Computed values

With hybrid DFT (HSE06), we obtain for a neutral O interstitial in CoPt5 [Amm2] (36-atom cell) (remark: doubtful) a M_tot per cell of 21.96 μ_B.
Calculations on hexagonal Sc4InGeC2 [P-6m2, #187] with HSE12+SOC yield a calculated E_gap of 0.0 eV.
With r²SCAN+rVV10, we obtain for substitutional As on the Ga site (AsGa) in pyroxene-type BiGaO3 (25% As substitution) a calculated largest eigenvalue gap in the neighborhood of the Fermi level of 2.961 eV and a calculated HOMO-LUMO energy gap ΔE_HL of 2.961 eV.
Calculations on tetragonal BaMg2Bi2 [I4/mmm, #139] with AM05 (remark: doubtful: the gap is so narrow that the bands may be inverted) yield an orientationally averaged effective hole mass (harmonic average) of 0.071 mₑ.
With hybrid DFT (HSE06), we obtain for the (100) facet of tetragonal IrCu [P4/nmm, #129] (10.8 Å thick layer) a calculated E_gap of 0.0 eV.
With MVS, we obtain for Pd3Sn2S2 [I213] a density of states N(E) averaged over approximately E_F ± 0.4 eV of 0.332 states/eV per atom.
Calculations on hexagonal FeCo4Pt [P6/mmm, #191] with hybrid DFT (HSE06) yield a calculated E_gap of 0.0 eV.
Calculations on a neutral Ti vacancy (VTi) (13-fold site) in hexagonal Ti6FeIn2 [P-62m, #189] (27 atoms per supercell, pure elements as reference) with TM (remark: doubtful: it includes the strain energy of another functional's geometry) yield a formation energy of 2.3 eV.
With HISS+SOC, we obtain for the (001) facet of monoclinic YRuO4 [P2_1/c, #14] (7.2 Å thick layer) (remark: doubtful) a calculated E_gap of 1.1 eV.
With hybrid DFT (HSE06), we obtain for Eu substituting for Ba (site 2 of 2) in Ba3Hf2BiO9 [P-3] (1 in 9) a spin polarisation near the Fermi level of 97.07 %, a M_tot per cell of 4 μ_B and a maximum spin magnetic moment on a single atom of 6.321 μ_B.
Calculations on a neutral Ag antisite on the Zn site (AgZn) in monoclinic LaAg8Zn4 [C2/m, #12] (26 atoms per supercell, pure elements as reference) with DFT-PBEsol yield a formation energy of 0.3 eV.
Calculations on hexagonal NaLi3B4C4 [P-6m2, #187] with DFT (r2SCAN) yield a K_0 of 153 GPa.
Calculations on Ag substituting for Mg in MgSc2SnO6 [R3] (1 in 4) with DFT (LDA) (remark: doubtful: it includes the strain energy of another functional's geometry) yield an energy of substitution of 6.8 eV.
With rMS-RPBEl, we obtain for tetragonal SrInN [P4/nmm, #129] a density of states N(E) averaged over approximately E_F ± 0.4 eV of 0.159 states/eV per atom.
With vdW-DF-C09, we obtain for trigonal Tl2TaCl6 [P-3m1, #164] a mean atomic volume of 25 Å³/atom.
With DFT-PBEsol, we obtain for a (100) film of CaFe2SiP (approximately 8 Å thick) an a-axis lattice constant of 3.852 Å, a b-axis lattice constant of 9.582 Å, a mean nearest-neighbour distance of 2.348 Å and a z_max − z_min of the atomic positions of 5.972 Å.
With DFT (r2SCAN), we obtain for rhombohedral Y6BiO12 [R-3, #148] a density of states N(E) averaged over approximately E_F ± 0.4 eV of 0.577 states/eV per atom.
With DFT (r2SCAN), we obtain for the (010) surface of TlCuTiTe3 [P21/m] (5.8 Å film) a surface energy γ of 0.4 J/m2.
With optB86b-vdW, we obtain for a neutral Ti antisite on the Na site (TiNa) in trigonal Na2TiF6 [P-31m, #162] (27 atoms per supercell, pure elements as reference) (remark: doubtful: it includes the strain energy of another functional's geometry) a formation energy of 1.1 eV.
With hybrid DFT (HSE06), we obtain for monoclinic YTiSi2O7 [C2, #5] an a-axis lattice constant of 6.625 Å, a b-axis lattice constant of 8.609 Å and a c-axis length of 4.648 Å.
With vdW-DF-C09, we obtain for a (110) film of La5ScZn4 (thickness ≈ 8 Å, Cd substituted for the outermost Zn) an E_vac − E_F of 2.9 eV.
Calculations on substitutional Ag on the Cu site (AgCu) in tetragonal La3Cu4Al4 [I-42m, #121] (substitution level 1/12) with hybrid DFT (HSE06) yield an energy of substitution of 0.1 eV.
With DFT-PBEsol, we obtain for the (001) facet of orthorhombic MgScZn3 [Cmcm, #63] (8.7 Å thick layer) an E_vac − E_F of 4.2 eV.
With DFT-PBEsol, we obtain for the (100) facet of orthorhombic WMoIrAg [Pmma, #51] (8.9 Å thick layer) a surface energy γ of 2.3 J/m2.